Relaxed structures from a DFT study of As on Se's site in ZnSe (F-43m)

They can include metastable forms and reference structures, such as a clean host or a free molecule. Learned potentials proposed many of the starting structures, and made any amorphous part.

A periodic cell (AsSe107Zn108, net moment 1 μB), relaxed in HSE06:
216
Lattice="0 16.9995 0 -16.9995 0 0 0 0 16.9995" pbc="T T T"
Zn -11.337 -0.001 0
Zn -0.03 0.026 0.03
Zn -14.173 8.509 0.001
Zn -2.832 8.504 0.001
Zn -11.341 11.336 0.001
Zn -0.01 11.359 0.01
Zn -14.187 14.175 0.007
Zn -2.887 14.219 0.042
Se -15.556 1.437 1.406
Se -9.917 1.416 1.416
Se -4.234 1.398 1.387
Se -7.076 4.242 1.413
Se -12.74 4.26 1.418
Se -1.413 4.25 1.413
Se -15.584 7.085 1.417
Se -9.916 7.082 1.419
Se -4.249 7.083 1.416
Se -12.757 9.923 1.421
Se -7.093 9.907 1.419
Se -1.419 9.921 1.419
Se -9.919 12.749 1.417
Se -4.275 12.725 1.412
Se -15.607 12.776 1.44
As -1.363 15.538 1.364
Se -12.752 15.584 1.418
Se -7.087 15.579 1.414
Zn -14.17 0.004 2.834
Zn -16.977 2.838 2.812
Zn -11.333 2.834 2.833
Zn -5.658 2.823 2.824
Zn -14.166 5.668 2.832
Zn -8.495 5.662 2.831
Zn -2.828 5.668 2.828
Zn -11.337 8.501 2.833
Zn -5.666 8.499 2.833
Zn -0.002 8.504 2.832
Zn -14.179 11.346 2.834
Zn -8.505 11.329 2.833
Zn -2.835 11.339 2.836
Zn -5.682 14.141 2.818
Zn -11.337 14.167 2.833
Zn -8.504 16.995 2.829
Zn -2.894 0.032 2.892
Zn -0.041 14.218 2.885
Se -7.073 1.407 4.241
Se -1.387 1.397 4.233
Se -9.91 4.247 4.249
Se -4.24 4.237 4.24
Se -7.078 7.076 4.248
Se -1.416 7.083 4.249
Se -4.249 15.546 4.249
Se -12.746 1.418 4.251
Se -15.581 4.251 4.251
Se -12.748 7.081 4.251
Se -15.581 9.914 4.252
Se -9.917 9.911 4.252
Se -4.251 9.914 4.251
Se -12.746 12.746 4.253
Se -7.091 12.743 4.255
Se -1.412 12.725 4.275
Se -15.551 15.581 4.279
Se -9.917 15.582 4.25
Zn -11.332 0 5.667
Zn -14.162 2.833 5.666
Zn -8.493 2.828 5.661
Zn -2.824 2.822 5.657
Zn -16.997 5.669 5.665
Zn -11.329 5.664 5.665
Zn -5.66 5.657 5.66
Zn -14.164 8.498 5.667
Zn -8.497 8.493 5.665
Zn -2.833 8.499 5.666
Zn -16.994 11.317 5.683
Zn -11.332 11.328 5.668
Zn -5.668 11.327 5.667
Zn -2.818 14.141 5.682
Zn -14.148 14.159 5.686
Zn -8.506 14.162 5.668
Zn -16.977 16.983 5.68
Zn -5.666 16.991 5.666
Se -15.579 1.421 7.089
Se -9.91 1.416 7.079
Se -4.241 1.407 7.073
Se -7.078 4.245 7.078
Se -1.413 4.242 7.075
Se -12.746 4.251 7.083
Se -15.582 7.083 7.084
Se -9.914 7.08 7.083
Se -4.249 7.076 7.078
Se -12.749 9.914 7.086
Se -7.084 9.911 7.084
Se -1.419 9.907 7.093
Se -15.578 12.744 7.091
Se -9.918 12.746 7.087
Se -4.255 12.743 7.091
Se -12.739 15.585 7.094
Se -7.081 15.577 7.081
Se -1.414 15.579 7.087
Zn -14.164 0 8.504
Zn -8.498 -0.001 8.498
Zn -16.997 2.834 8.505
Zn -11.329 2.833 8.497
Zn -5.661 2.828 8.492
Zn -14.164 5.667 8.499
Zn -8.496 5.663 8.496
Zn -2.832 5.662 8.495
Zn -16.998 8.497 8.506
Zn -11.332 8.497 8.5
Zn -5.665 8.493 8.497
Zn -14.165 11.33 8.507
Zn -8.5 11.328 8.5
Zn -2.833 11.329 8.505
Zn -16.996 14.162 8.505
Zn -11.331 14.163 8.508
Zn -5.668 14.162 8.506
Zn -2.83 16.995 8.504
Se -12.746 1.419 9.915
Se -7.079 1.416 9.91
Se -1.416 1.416 9.917
Se -4.249 4.247 9.91
Se -15.582 4.254 9.917
Se -9.914 4.25 9.914
Se -12.75 7.085 9.918
Se -7.083 7.08 9.914
Se -1.42 7.082 9.915
Se -15.585 9.917 9.923
Se -9.918 9.915 9.918
Se -4.252 9.911 9.917
Se -12.752 12.75 9.923
Se -7.087 12.746 9.918
Se -1.418 12.749 9.919
Se -15.583 15.583 9.919
Se -9.915 15.585 9.915
Se -4.25 15.582 9.917
Zn -11.334 0 11.333
Zn -5.667 0 11.332
Zn 0 -0.001 11.337
Zn -14.162 2.836 11.33
Zn -8.497 2.833 11.328
Zn -2.833 2.834 11.332
Zn -16.997 5.674 11.332
Zn -11.331 5.667 11.331
Zn -5.665 5.664 11.329
Zn -14.166 8.502 11.336
Zn -8.5 8.497 11.331
Zn -2.833 8.501 11.337
Zn -11.336 11.331 11.336
Zn -5.668 11.328 11.332
Zn -0.001 11.336 11.341
Zn -14.171 14.166 11.341
Zn -8.508 14.163 11.331
Zn -2.833 14.167 11.337
Se -15.578 1.421 12.744
Se -9.915 1.419 12.745
Se -4.251 1.418 12.746
Se -12.749 4.255 12.748
Se -7.083 4.251 12.746
Se -1.418 4.26 12.74
Se -9.918 7.085 12.75
Se -4.251 7.081 12.747
Se -7.087 9.914 12.749
Se -4.253 12.746 12.746
Se -7.095 15.585 12.739
Se -15.585 7.091 12.753
Se -12.755 9.92 12.754
Se -1.421 9.924 12.757
Se -9.923 12.75 12.752
Se -15.592 12.757 12.761
Se -12.751 15.586 12.751
Se -1.418 15.584 12.752
Zn -16.993 2.848 14.15
Zn -5.686 14.159 14.148
Zn -14.169 0.003 14.169
Zn -8.505 0 14.163
Zn -2.834 0.004 14.17
Zn -11.331 2.836 14.162
Zn -5.667 2.833 14.162
Zn -14.165 5.674 14.164
Zn -8.499 5.667 14.163
Zn -2.832 5.669 14.165
Zn -11.336 8.502 14.166
Zn -5.667 8.498 14.164
Zn -0.002 8.509 14.172
Zn -14.172 11.338 14.172
Zn -8.507 11.33 14.164
Zn -2.835 11.347 14.179
Zn -11.341 14.166 14.17
Zn -0.007 14.175 14.187
Se -12.744 1.421 15.578
Se -7.089 1.421 15.578
Se -1.406 1.437 15.556
Se -15.578 4.257 15.577
Se -9.917 4.255 15.581
Se -4.252 4.251 15.581
Se -12.753 7.091 15.585
Se -7.085 7.083 15.582
Se -1.417 7.085 15.583
Se -15.594 9.931 15.593
Se -9.923 9.917 15.585
Se -4.252 9.914 15.581
Se -7.091 12.744 15.578
Se -12.761 12.757 15.591
Se -1.44 12.778 15.608
Se -15.591 15.603 15.591
Se -9.919 15.583 15.582
Se -4.279 15.581 15.551
Zn -14.15 2.848 16.992
Zn -8.505 2.834 16.997
Zn -2.813 2.838 16.976
Zn -16.995 5.669 16.995
Zn -11.332 5.674 16.997
Zn -5.665 5.669 16.997
Zn -8.506 8.497 16.997
Zn -5.683 11.317 16.994
Zn -8.505 14.162 16.995
Zn -5.681 16.984 16.977

A periodic cell (AsSe107Zn108, charge +1), relaxed in HSE06:
216
Lattice="0 16.9995 0 -16.9995 0 0 0 0 16.9995" pbc="T T T"
Zn -14.176 8.504 -0.002
Zn -5.685 11.31 0.006
Zn -14.179 14.177 0.011
Zn -16.946 0.113 0.081
Zn -16.984 11.338 0.052
Se -15.366 1.476 1.347
Se -4.393 1.493 1.341
Se -9.922 1.426 1.405
Se -1.399 4.213 1.415
Se -12.703 4.296 1.416
Se -7.124 4.286 1.4
Se -15.588 7.076 1.415
Se -9.921 7.117 1.414
Se -4.241 7.073 1.415
Se -12.773 9.926 1.417
Se -7.081 9.904 1.423
Se -1.418 9.91 1.421
Se -9.917 12.73 1.409
Se -12.711 15.567 1.4
Se -7.123 15.576 1.409
Se -4.279 12.737 1.478
Se -15.614 12.799 1.452
As -1.171 16.097 1.929
Zn -3.34 16.798 2.631
Zn -16.894 2.763 2.711
Zn -14.084 -0.001 2.832
Zn -11.319 2.851 2.832
Zn -5.772 2.853 2.831
Zn -14.181 5.648 2.829
Zn -8.525 5.696 2.833
Zn -2.789 5.672 2.805
Zn -16.986 8.5 2.833
Zn -11.368 8.498 2.832
Zn -5.65 8.497 2.833
Zn -8.531 11.297 2.831
Zn -14.183 11.352 2.837
Zn -11.321 14.148 2.833
Zn -8.54 16.996 2.83
Zn -2.789 11.32 2.865
Zn -5.782 14.134 2.856
Zn -16.946 14.249 2.946
Se -1.184 0.877 3.71
Se -15.61 4.202 4.229
Se -4.274 4.26 4.196
Se -12.773 7.071 4.25
Se -7.081 7.091 4.244
Se -1.419 7.088 4.244
Se -12.709 1.431 4.263
Se -7.133 1.423 4.256
Se -9.916 4.27 4.256
Se -15.583 9.918 4.253
Se -9.924 9.88 4.253
Se -4.245 9.921 4.253
Se -12.704 12.704 4.251
Se -7.136 12.703 4.272
Se -1.394 12.755 4.265
Se -15.366 15.514 4.309
Se -4.392 15.509 4.326
Se -9.922 15.572 4.259
Zn -16.988 5.669 5.623
Zn -16.894 16.878 5.595
Zn -11.319 -0.001 5.684
Zn -14.16 2.825 5.658
Zn -8.527 2.854 5.687
Zn -11.347 5.672 5.67
Zn -5.683 5.687 5.663
Zn -14.171 8.496 5.67
Zn -8.499 8.49 5.677
Zn -2.831 8.505 5.671
Zn -16.988 11.327 5.681
Zn -11.315 11.293 5.683
Zn -5.671 11.321 5.678
Zn -14.041 14.089 5.746
Zn -8.528 14.149 5.687
Zn -2.826 14.14 5.673
Zn -5.772 16.997 5.686
Zn -3.128 3.073 5.907
Se -15.611 1.396 7.034
Se -1.399 15.582 7.046
Se -9.916 1.423 7.103
Se -4.275 1.363 7.094
Se -12.762 4.247 7.08
Se -7.071 4.25 7.083
Se -1.396 4.236 7.068
Se -15.596 7.069 7.074
Se -9.919 7.076 7.087
Se -4.243 7.075 7.079
Se -12.755 9.901 7.093
Se -7.081 9.905 7.091
Se -1.417 9.914 7.087
Se -15.565 12.734 7.099
Se -9.924 12.729 7.106
Se -4.257 12.744 7.089
Se -12.702 15.583 7.129
Se -7.124 15.567 7.119
Zn -8.525 0 8.529
Zn -16.988 2.791 8.502
Zn -11.347 2.838 8.505
Zn -5.684 2.83 8.521
Zn -14.172 5.664 8.497
Zn -8.499 5.668 8.501
Zn -2.825 5.676 8.509
Zn -11.333 8.492 8.507
Zn -5.662 8.495 8.505
Zn 0.001 8.497 8.497
Zn -14.162 11.316 8.519
Zn -8.495 11.321 8.513
Zn -2.834 11.33 8.503
Zn -16.994 14.163 8.488
Zn -11.315 14.151 8.542
Zn -5.672 14.158 8.508
Zn -14.181 16.996 8.48
Zn -2.79 16.971 8.505
Se -12.773 1.417 9.903
Se -7.081 1.411 9.925
Se -1.419 1.412 9.92
Se -15.596 4.241 9.902
Se -4.243 4.246 9.908
Se -9.919 4.254 9.909
Se -12.76 7.081 9.914
Se -7.08 7.083 9.916
Se -1.414 7.084 9.917
Se -15.592 9.911 9.924
Se -9.919 9.912 9.924
Se -4.247 9.916 9.92
Se -12.755 12.742 9.935
Se -7.08 12.744 9.927
Se -1.415 12.753 9.909
Se -15.588 15.582 9.908
Se -9.92 15.581 9.95
Se -4.241 15.581 9.906
Zn -16.986 0.001 11.332
Zn -11.369 0 11.331
Zn -5.651 0 11.33
Zn -14.171 2.837 11.329
Zn -8.5 2.844 11.323
Zn -2.832 2.838 11.338
Zn -11.333 5.674 11.325
Zn -5.662 5.672 11.328
Zn 0.001 5.664 11.33
Zn -14.168 8.502 11.335
Zn -8.497 8.501 11.334
Zn -2.832 8.502 11.335
Zn -11.333 11.327 11.343
Zn -5.661 11.33 11.34
Zn 0 11.342 11.334
Zn -14.176 14.165 11.336
Zn -8.5 14.155 11.343
Zn -2.83 14.162 11.325
Se -9.924 1.421 12.712
Se -12.755 4.261 12.733
Se -7.081 4.259 12.738
Se -1.417 4.255 12.747
Se -15.592 7.092 12.744
Se -9.919 7.091 12.745
Se -4.247 7.087 12.748
Se -7.081 15.59 12.738
Se -1.418 15.588 12.742
Se -15.583 1.42 12.75
Se -4.245 1.42 12.754
Se -12.761 9.922 12.754
Se -7.08 9.919 12.752
Se -1.412 9.92 12.753
Se -9.92 12.748 12.758
Se -15.6 12.762 12.765
Se -4.24 12.756 12.758
Se -12.773 15.584 12.759
Zn -11.315 2.85 14.127
Zn -14.162 5.686 14.149
Zn -5.684 14.172 14.144
Zn -8.532 16.997 14.13
Zn -14.182 0.004 14.185
Zn -2.789 0.032 14.153
Zn -16.988 2.848 14.16
Zn -5.671 2.845 14.154
Zn -8.495 5.68 14.154
Zn -2.834 5.67 14.163
Zn -11.333 8.51 14.16
Zn -5.661 8.507 14.164
Zn 0 8.501 14.175
Zn -14.175 11.338 14.171
Zn -8.499 11.333 14.167
Zn -2.822 11.329 14.162
Zn -16.984 14.219 14.171
Zn -11.352 14.162 14.163
Se -12.704 1.419 15.537
Se -7.136 1.439 15.535
Se -1.394 1.433 15.587
Se -15.565 4.266 15.566
Se -9.924 4.273 15.562
Se -4.257 4.256 15.577
Se -12.755 7.102 15.574
Se -7.08 7.094 15.577
Se -1.415 7.076 15.585
Se -15.6 9.933 15.595
Se -9.92 9.926 15.581
Se -4.24 9.925 15.589
Se -12.769 12.757 15.589
Se -7.069 12.751 15.584
Se -1.397 12.773 15.606
Se -15.613 15.619 15.631
Se -9.917 15.575 15.563
Se -4.278 15.644 15.57
Zn -3.144 13.924 16.757
Zn -14.041 2.913 16.922
Zn -11.322 0 16.981
Zn -5.783 0.022 16.966
Zn -2.826 2.84 16.973
Zn -8.528 2.854 16.982
Zn -16.994 5.655 16.995
Zn -11.315 5.708 16.983
Zn -5.672 5.675 16.991
Zn -8.501 8.509 16.988
Zn -2.83 8.492 16.996
Zn -11.352 11.33 16.995
Zn -8.524 14.147 16.981

A periodic cell (AsSe107Zn108, net moment 1 μB), relaxed in HSE06:
216
Lattice="0 16.9995 0 -16.9995 0 0 0 0 16.9995" pbc="T T T"
Zn -11.339 0 -0.001
Zn -5.682 0.022 0.015
Zn -8.507 2.836 -0.001
Zn -11.336 5.666 -0.001
Zn -5.669 5.667 -0.001
Zn -0.002 5.662 0
Zn -14.166 8.495 -0.001
Zn -8.5 8.502 0
Zn -2.832 8.496 0.004
Zn -16.979 11.319 0.015
Zn -11.334 11.332 -0.001
Zn -5.668 11.333 0.007
Zn -8.506 14.17 0.004
Se -15.593 1.408 1.396
Se -9.921 1.417 1.415
Se -4.281 1.448 1.417
Se -12.753 4.248 1.413
Se -1.42 4.247 1.414
Se -7.097 4.26 1.413
Se -15.585 7.08 1.415
Se -9.917 7.084 1.414
Se -4.252 7.082 1.417
Se -12.741 9.905 1.413
Se -7.083 9.918 1.421
Se -1.416 9.913 1.419
Se -15.553 12.72 1.417
Se -9.919 12.749 1.417
Se -12.754 15.581 1.414
Se -7.089 15.586 1.419
Se -4.251 12.751 1.452
As -1.366 15.636 1.46
Zn -8.507 0.004 2.837
Zn -11.343 2.829 2.832
Zn -0.01 2.812 2.824
Zn -5.688 2.851 2.84
Zn -14.173 5.659 2.832
Zn -8.51 5.668 2.836
Zn -2.835 5.662 2.831
Zn -16.998 8.495 2.837
Zn -11.333 8.492 2.836
Zn -5.67 8.493 2.836
Zn -14.15 11.314 2.84
Zn -8.508 11.331 2.836
Zn -0.043 14.113 2.78
Zn -11.339 14.167 2.831
Zn -14.189 16.992 2.824
Zn -2.888 16.958 2.78
Zn -2.82 11.317 2.857
Zn -5.684 14.181 2.858
Se -12.763 1.408 4.241
Se -1.442 1.392 4.221
Se -15.594 4.239 4.241
Se -9.925 4.248 4.248
Se -12.754 7.076 4.248
Se -1.42 7.08 4.25
Se -15.609 15.559 4.221
Se -9.921 15.582 4.25
Se -7.093 1.421 4.254
Se -4.255 4.253 4.252
Se -7.089 7.081 4.252
Se -15.58 9.908 4.254
Se -9.92 9.913 4.252
Se -4.257 9.909 4.255
Se -12.748 12.746 4.252
Se -7.093 12.744 4.255
Se -1.414 12.724 4.273
Se -4.278 15.587 4.274
Zn -0.013 16.989 5.639
Zn -11.343 -0.001 5.662
Zn -5.685 0.005 5.681
Zn -14.174 2.827 5.66
Zn -8.51 2.835 5.669
Zn -2.837 2.82 5.652
Zn -11.338 5.663 5.667
Zn -5.67 5.667 5.671
Zn -0.003 5.659 5.662
Zn -14.167 8.492 5.669
Zn -8.502 8.499 5.67
Zn -2.835 8.494 5.67
Zn -16.996 11.316 5.681
Zn -11.334 11.331 5.671
Zn -5.67 11.332 5.671
Zn -14.181 14.165 5.652
Zn -8.507 14.166 5.67
Zn -2.838 14.164 5.659
Se -15.596 1.406 7.067
Se -9.925 1.414 7.081
Se -4.254 1.419 7.085
Se -12.757 4.245 7.078
Se -1.423 4.242 7.075
Se -7.089 4.25 7.084
Se -15.587 7.076 7.081
Se -9.92 7.081 7.083
Se -4.254 7.083 7.088
Se -12.751 9.913 7.084
Se -7.086 9.916 7.088
Se -1.421 9.907 7.092
Se -15.583 12.747 7.085
Se -9.919 12.748 7.088
Se -4.253 12.749 7.084
Se -12.759 15.578 7.075
Se -7.095 15.581 7.092
Se -1.421 15.581 7.077
Zn -14.175 -0.002 8.49
Zn -8.508 0.002 8.502
Zn -2.834 -0.002 8.494
Zn -11.338 2.833 8.496
Zn -5.669 2.836 8.5
Zn -0.004 2.827 8.49
Zn -14.168 5.663 8.496
Zn -8.502 5.668 8.501
Zn -2.835 5.662 8.497
Zn -11.334 8.499 8.501
Zn -5.667 8.502 8.505
Zn 0 8.493 8.501
Zn -14.166 11.332 8.5
Zn -8.499 11.334 8.505
Zn -2.836 11.333 8.499
Zn -11.339 14.167 8.497
Zn -5.668 14.166 8.499
Zn -0.004 14.167 8.494
Se -12.755 1.414 9.907
Se -7.087 1.417 9.915
Se -1.42 1.416 9.913
Se -15.587 4.247 9.907
Se -9.92 4.25 9.914
Se -4.253 4.252 9.917
Se -12.752 7.082 9.914
Se -7.085 7.085 9.918
Se -1.422 7.084 9.916
Se -15.584 9.915 9.915
Se -9.916 9.916 9.918
Se -4.251 9.921 9.922
Se -12.75 12.748 9.917
Se -7.08 12.751 9.922
Se -1.418 12.75 9.915
Se -15.586 15.582 9.913
Se -9.918 15.58 9.916
Se -4.251 15.583 9.915
Zn -16.997 0.004 11.329
Zn -11.334 0.002 11.324
Zn -5.667 0.002 11.329
Zn -14.167 2.835 11.324
Zn -8.501 2.836 11.331
Zn -2.834 2.834 11.33
Zn -11.333 5.668 11.331
Zn -5.667 5.671 11.334
Zn 0 5.667 11.324
Zn -14.166 8.5 11.331
Zn -8.498 8.503 11.336
Zn -2.834 8.504 11.336
Zn -11.331 11.335 11.334
Zn -5.662 11.339 11.341
Zn 0 11.334 11.329
Zn -14.168 14.167 11.33
Zn -8.497 14.168 11.336
Zn -2.83 14.171 11.33
Se -15.58 1.422 12.741
Se -9.919 1.418 12.744
Se -4.254 1.419 12.747
Se -12.751 4.251 12.744
Se -7.085 4.253 12.748
Se -1.42 4.259 12.739
Se -15.584 7.082 12.744
Se -9.916 7.086 12.748
Se -12.748 9.916 12.748
Se -15.583 12.748 12.747
Se -12.742 15.581 12.739
Se -1.415 15.587 12.748
Se -4.251 7.089 12.752
Se -7.08 9.922 12.754
Se -1.415 9.924 12.756
Se -9.912 12.751 12.752
Se -4.242 12.759 12.761
Se -7.078 15.586 12.756
Zn -14.152 0.007 14.15
Zn -16.995 2.849 14.15
Zn -8.507 0.002 14.164
Zn -2.815 0.023 14.16
Zn -11.333 2.837 14.162
Zn -5.669 2.837 14.165
Zn -14.164 5.669 14.162
Zn -8.499 5.671 14.166
Zn -2.835 5.667 14.165
Zn -11.331 8.503 14.166
Zn -5.663 8.507 14.17
Zn 0 8.494 14.164
Zn -14.164 11.333 14.165
Zn -8.495 11.338 14.17
Zn -2.826 11.342 14.176
Zn -16.979 14.187 14.16
Zn -11.334 14.166 14.164
Zn -5.66 14.175 14.176
Se -12.746 1.421 15.578
Se -7.091 1.421 15.577
Se -1.409 1.443 15.561
Se -15.58 4.255 15.578
Se -9.917 4.254 15.579
Se -4.253 4.253 15.58
Se -12.748 7.084 15.579
Se -7.081 7.089 15.582
Se -1.418 7.082 15.582
Se -15.581 9.91 15.577
Se -9.912 9.92 15.582
Se -4.243 9.926 15.591
Se -12.748 12.748 15.58
Se -7.075 12.758 15.591
Se -1.389 12.766 15.601
Se -15.557 15.593 15.561
Se -9.919 15.583 15.582
Se -4.236 15.612 15.601
Zn -14.171 2.83 16.995
Zn -2.836 2.83 16.994
Zn -2.895 14.107 16.966
Zn -14.172 14.165 16.994
Zn -0.032 16.969 16.972

A periodic cell (AsSe107Zn108, charge -1), relaxed in HSE06:
216
Lattice="0 16.9995 0 -16.9995 0 0 0 0 16.9995" pbc="T T T"
Zn -5.643 0 0
Zn -14.166 2.834 0.008
Zn -8.499 2.83 0
Zn -2.835 2.809 0
Zn -11.332 5.668 0
Zn -5.665 5.665 0
Zn -0.004 5.659 0.004
Zn -14.17 8.502 0
Zn -8.502 8.498 0
Zn -2.831 8.507 0.004
Zn -11.336 11.336 0
Zn -5.668 11.332 0.007
Zn 0 11.357 0
Zn -14.191 14.166 0
Zn -8.493 14.169 0.004
Zn -11.342 16.996 0.004
Zn -2.781 14.219 0.053
Zn -0.054 16.947 0.054
Se -15.573 1.427 1.406
Se -9.917 1.415 1.417
Se -4.261 1.428 1.429
Se -1.417 4.243 1.417
Se -12.743 4.257 1.418
Se -7.091 4.257 1.416
Se -15.585 7.083 1.417
Se -9.917 7.083 1.417
Se -4.249 7.083 1.417
Se -12.743 9.909 1.416
Se -7.091 9.91 1.418
Se -1.417 9.924 1.417
Se -15.573 12.739 1.429
Se -4.261 12.739 1.405
Se -9.917 12.751 1.417
Se -12.758 15.583 1.417
Se -7.076 15.583 1.417
As -1.417 15.582 1.417
Zn -14.191 0 2.834
Zn -11.336 2.83 2.834
Zn -5.668 2.834 2.827
Zn 0 2.809 2.834
Zn -14.17 5.665 2.834
Zn -8.502 5.668 2.835
Zn -2.831 5.659 2.831
Zn -11.332 8.498 2.835
Zn -5.664 8.502 2.834
Zn -0.004 8.507 2.831
Zn -14.166 11.332 2.827
Zn -8.498 11.336 2.834
Zn -2.834 11.357 2.834
Zn -11.341 14.169 2.831
Zn -5.643 14.166 2.834
Zn -0.053 14.219 2.781
Zn -2.781 16.947 2.78
Zn -8.493 16.996 2.831
Se -12.75 1.416 4.25
Se -15.584 4.25 4.25
Se -1.417 7.083 4.249
Se -4.249 9.917 4.249
Se -7.083 12.751 4.249
Se -9.917 15.583 4.249
Se -7.086 1.42 4.253
Se -1.429 1.427 4.261
Se -9.918 4.251 4.251
Se -4.253 4.252 4.253
Se -12.749 7.083 4.251
Se -7.084 7.084 4.251
Se -15.581 9.914 4.253
Se -9.916 9.916 4.251
Se -12.748 12.747 4.253
Se -1.405 12.739 4.261
Se -15.573 15.571 4.261
Se -4.261 15.595 4.26
Zn 0 0 5.643
Zn -2.834 14.166 5.643
Zn -11.336 0 5.664
Zn -14.17 2.831 5.664
Zn -8.5 2.832 5.666
Zn -2.827 2.834 5.668
Zn -11.335 5.666 5.667
Zn -5.666 5.666 5.666
Zn 0 5.665 5.664
Zn -14.168 8.5 5.666
Zn -8.499 8.501 5.667
Zn -2.834 8.502 5.664
Zn -11.334 11.334 5.666
Zn -5.664 11.336 5.664
Zn -0.007 11.332 5.668
Zn -14.166 14.173 5.668
Zn -8.498 14.166 5.664
Zn -5.668 16.993 5.668
Se -15.584 1.416 7.083
Se -9.918 1.418 7.084
Se -4.253 1.42 7.086
Se -12.75 4.25 7.084
Se -7.085 4.251 7.084
Se -1.416 4.257 7.091
Se -15.582 7.083 7.084
Se -9.917 7.083 7.084
Se -4.251 7.084 7.084
Se -12.749 9.916 7.084
Se -7.084 9.917 7.083
Se -1.418 9.91 7.09
Se -15.581 12.747 7.086
Se -9.916 12.749 7.084
Se -4.249 12.751 7.083
Se -12.743 15.584 7.091
Se -7.09 15.582 7.09
Se -1.417 15.583 7.076
Zn -14.17 0 8.499
Zn -8.502 0 8.502
Zn -11.335 2.833 8.499
Zn -5.666 2.832 8.5
Zn 0 2.83 8.498
Zn -14.167 5.666 8.499
Zn -8.5 5.666 8.5
Zn -2.835 5.668 8.502
Zn -11.334 8.5 8.5
Zn -5.667 8.501 8.499
Zn 0 8.498 8.502
Zn -14.168 11.334 8.5
Zn -8.499 11.333 8.499
Zn -2.834 11.336 8.498
Zn -11.332 14.165 8.502
Zn -5.664 14.166 8.498
Zn -0.004 14.169 8.493
Zn -2.831 16.996 8.493
Se -12.749 1.418 9.916
Se -7.085 1.418 9.917
Se -1.417 1.415 9.917
Se -15.582 4.251 9.916
Se -9.917 4.25 9.917
Se -4.252 4.251 9.917
Se -12.75 7.083 9.917
Se -7.084 7.083 9.917
Se -1.417 7.083 9.917
Se -15.582 9.916 9.917
Se -9.917 9.916 9.917
Se -4.251 9.916 9.916
Se -12.749 12.749 9.917
Se -7.084 12.749 9.916
Se -1.417 12.751 9.917
Se -15.585 15.583 9.917
Se -9.917 15.583 9.917
Se -4.249 15.583 9.917
Zn -11.332 0 11.332
Zn -5.665 0 11.335
Zn -14.169 2.832 11.334
Zn -8.5 2.833 11.334
Zn -2.835 2.83 11.335
Zn -11.334 5.666 11.334
Zn -5.667 5.666 11.334
Zn 0 5.668 11.332
Zn -14.167 8.501 11.335
Zn -8.5 8.5 11.334
Zn -2.835 8.498 11.332
Zn -11.335 11.333 11.334
Zn -5.666 11.334 11.334
Zn 0 11.336 11.335
Zn -14.17 14.166 11.335
Zn -8.502 14.165 11.332
Zn -2.831 14.169 11.341
Zn -0.004 16.996 11.341
Se -15.581 1.419 12.748
Se -9.917 1.418 12.749
Se -12.749 4.251 12.749
Se -1.418 4.257 12.743
Se -15.582 7.084 12.749
Se -9.917 7.083 12.75
Se -4.252 7.083 12.749
Se -7.085 9.916 12.749
Se -1.416 9.909 12.743
Se -9.918 12.749 12.749
Se -4.253 12.747 12.748
Se -12.743 15.582 12.743
Se -7.091 15.584 12.743
Se -4.25 1.416 12.75
Se -7.084 4.25 12.75
Se -12.75 9.916 12.75
Se -15.584 12.75 12.75
Se -1.417 15.583 12.758
Zn -8.499 0 14.17
Zn -2.835 0 14.191
Zn -11.334 2.832 14.168
Zn -5.665 2.831 14.169
Zn -0.008 2.834 14.166
Zn -14.169 5.666 14.168
Zn -8.5 5.666 14.167
Zn -2.835 5.665 14.17
Zn -11.335 8.501 14.167
Zn -5.666 8.5 14.168
Zn 0 8.501 14.169
Zn -14.17 11.336 14.17
Zn -8.5 11.334 14.168
Zn -2.827 11.332 14.166
Zn -11.336 14.166 14.169
Zn -5.668 14.173 14.166
Zn -0.001 14.166 14.191
Zn -14.166 16.992 14.166
Se -12.748 1.419 15.581
Se -7.084 1.416 15.584
Se -1.406 1.427 15.573
Se -4.25 4.25 15.584
Se -15.581 4.252 15.581
Se -9.917 4.251 15.582
Se -12.749 7.084 15.582
Se -7.085 7.083 15.582
Se -1.417 7.083 15.585
Se -15.584 9.916 15.584
Se -9.918 9.916 15.582
Se -4.253 9.914 15.58
Se -7.086 12.747 15.58
Se -1.429 12.739 15.572
Se -12.75 12.75 15.584
Se -15.573 15.594 15.573
Se -9.917 15.583 15.585
Se -4.261 15.571 15.572
